Simulation summary

formula  case  theory  remark  segregation energy from a substitutional site in bulk RuAl (negative if bound) [eV]
Σ5 (310)[001] symmetric tilt coincidence-site-lattice boundary in CsCl-type RuAl with W occupying the Al site  on an Al site at a distance of 2.5 Å from the grain boundary plane, 1 solute atom per 0.84 nm² of boundary  r²SCAN  not checked against measurements  0.90